Computed values

Q: What does DFT (r2SCAN) give for blue gold (AuIn2) (remark: not checked against measurements)?
A: The area fraction of open FS sheets is 85 %, the fraction of the total Fermi surface area in closed hole pockets is 5 % and the closed electron pockets, proportion of FS area is 10 %.

Task: estimate the DFT (r2SCAN) result for beta′-AgZn (space group Pm-3m) (remark: not checked against measurements).
Answer: area fraction of open FS sheets 86 % and fraction of the total Fermi surface area in closed hole pockets 14 %

Q: What does DFT (r2SCAN) give for cubic Laves phase MgCu2 (remark: not checked against measurements)?
A: The area fraction of open FS sheets is 94 % and the closed electron pockets, proportion of FS area is 7 %.

Task: estimate the DFT (r2SCAN) result for damiaoite (PtIn2) (remark: not checked against measurements).
Answer: area fraction of open FS sheets 86 % and fraction of the total Fermi surface area in closed hole pockets 14 %

Q: What does DFT (r2SCAN) give for NaCl-type SnAs (remark: not checked against measurements)?
A: The closed electron pockets, proportion of FS area is 100 %.

Task: estimate the DFT (r2SCAN) result for Os (space group P63/mmc) (remark: not checked against measurements).
Answer: area fraction of open FS sheets 45 %, closed electron pockets, proportion of FS area 51 % and fraction of the total Fermi surface area in closed hole pockets 4 %

Q: What does DFT (r2SCAN) give for LiNi2Sn (space group Fm-3m) (remark: not checked against measurements; the lattice has imaginary phonons at 295 K in one or more functionals)?
A: The area fraction of open FS sheets is 81 % and the fraction of the total Fermi surface area in closed hole pockets is 20 %.

Q: What does DFT (r2SCAN) give for CrB-type ZrSi (remark: not checked against measurements)?
A: The closed electron pockets, proportion of FS area is 62 % and the area fraction of open FS sheets is 38 %.

Task: estimate the DFT (r2SCAN) result for Pt7Cu (space group Fm-3m) (remark: not checked against measurements).
Answer: area fraction of open FS sheets 92 % and fraction of the total Fermi surface area in closed hole pockets 6 %

Task: estimate the DFT (r2SCAN) result for rock-salt LuS (space group Fm-3m) (remark: not checked against measurements).
Answer: area fraction of open FS sheets 93 % and closed electron pockets, proportion of FS area 7 %

Task: estimate the DFT (r2SCAN) result for L11 PtCu (space group R-3m) (remark: not checked against measurements).
Answer: area fraction of open FS sheets 79 % and fraction of the total Fermi surface area in closed hole pockets 22 %

Q: What does DFT (r2SCAN) give for ThCr2Si2-type YIr2Si2 (remark: not checked against measurements)?
A: The area fraction of open FS sheets is 71 % and the fraction of the total Fermi surface area in closed hole pockets is 29 %.

Task: estimate the DFT (r2SCAN) result for LaNi2Si (space group R-3m) (remark: not checked against measurements).
Answer: area fraction of open FS sheets 78 % and fraction of the total Fermi surface area in closed hole pockets 22 %

Q: What does DFT (r2SCAN) give for Ru2B3 (space group P63/mmc) (remark: not checked against measurements)?
A: The area fraction of open FS sheets is 65 % and the fraction of the total Fermi surface area in closed hole pockets is 35 %.

Task: estimate the DFT (r2SCAN) result for nickeline (NiAs) (space group P63/mmc) (remark: not checked against measurements; the lattice has imaginary phonons at 295 K in one or more functionals).
Answer: area fraction of open FS sheets 69 %, fraction of the total Fermi surface area in closed hole pockets 18 % and closed electron pockets, proportion of FS area 14 %

Task: estimate the DFT (r2SCAN) result for CrB-type VB (remark: not checked against measurements).
Answer: area fraction of open FS sheets 100 %

Q: What does DFT (r2SCAN) give for hcp Zn (remark: not checked against measurements)?
A: The closed electron pockets, proportion of FS area is 35 % and the area fraction of open FS sheets is 65 %.